Calculated properties

We ran PBE0-D3(BJ) on the gas-phase reaction AsH2(vinyl) → AsH3 + C2H2 (remark: not checked against measurements) and found that its ΔH_298K for the reaction is 165.4 kJ/mol and its ΔS_rxn at 298 K and 1 bar is 129 J/(mol K). We ran PBE0-D3(BJ) on the gas-phase reaction AlH2(hfac) → AlH2 + hfac (hfac: hexafluoroacetylacetonate) (remark: not checked against measurements) and found that its ΔH_298K of reaction is 560.0 kJ/mol and its ΔS_rxn (298 K, 1 bar) is 199 J/(mol K). When the gas-phase reaction Al(N(CH3)2)(C2H5)2 → AlH(N(CH3)2)(C2H5) + C2H4 is calculated with rev-vdW-DF2//PBE0-D3(BJ) (remark: the same calculation in ωB97M-V missed its lab check), the ΔH_298K of reaction is 108.7 kJ/mol. We ran ωB97M-V//PBE0-D3(BJ) on the gas-phase reaction Nb(NtBu)(NEt2)3 + HF → Nb(NtBu)F(NEt2)2 + HNEt2 (remark: not checked against measurements) and found that its ΔH_298K for the reaction is -98.8 kJ/mol, its reaction Gibbs free energy at 298 K and 1 bar is -114 kJ/mol, its reaction Gibbs free energy at 500 K and 1 bar is -126 kJ/mol and its reaction Gibbs free energy at 700 K and 1 bar is -138 kJ/mol. We ran PBE0-D3(BJ) on the gas-phase reaction Nb(NEt2)5 → Nb(NHEt)(NEt2)4 + C2H4 (remark: not checked against measurements) and found that its ΔH_298K for the reaction is 84.7 kJ/mol and its ΔS_rxn at 298 K and 1 bar is 184 J/(mol K). We ran ωB97M-V//PBE0-D3(BJ) in PySCF on the gas-phase reaction GeH3(nPr) → GeH4 + propene (remark: not checked against measurements) and found that its ΔH_298K for the reaction is 101.0 kJ/mol. When the gas-phase reaction PH2Et → PH + C2H6 is calculated with CCSD(T)//PBE0-D3(BJ) (remark: not checked against measurements), the ΔH_298K for the reaction is 184.9 kJ/mol. We ran ωB97M(2)//PBE0-D3(BJ) on the gas-phase reaction GeMe3(NEtMe) → GeHMe3 + MeN=CHMe (remark: not checked against measurements) and found that its ΔH_298K for the reaction is 84.4 kJ/mol. When the gas-phase reaction RuF3 + H2 → RuHF2 + HF is calculated with ωB97M(2)//PBE0-D3(BJ) (remark: not checked against measurements), the ΔH_298K for the reaction is -46.4 kJ/mol. We ran CCSD(T)//PBE0-D3(BJ) on the gas-phase reaction Pd(acac)2 + H2O → Pd(OH)(acac) + Hacac (acac: acetylacetonato) (remark: not checked against measurements) and found that its ΔH_298K for the reaction is 188.9 kJ/mol. When the gas-phase oxidative addition Rh(C2H4)(acac) + HCl → RhH(C2H4)(acac)Cl (acac: acetylacetonate) is calculated with PBE0-D3(BJ)//ωB97X-D3(BJ) (remark: the same calculation in ωB97M-V missed its lab check on transition metals' reaction enthalpies; a species has a lower, rearranged form), the 298 K reaction enthalpy is -119.6 kJ/mol. We ran r2SCAN+rVV10//PBE0-D3(BJ) on the gas-phase reaction SiI3N(C(CH3)(NCH(CH3)2))(CH(CH3)2) → SiI2N(C(CH3)(NCH(CH3)2))(CH(CH3)2) + I and found that its ΔH_298K of reaction is 236.8 kJ/mol.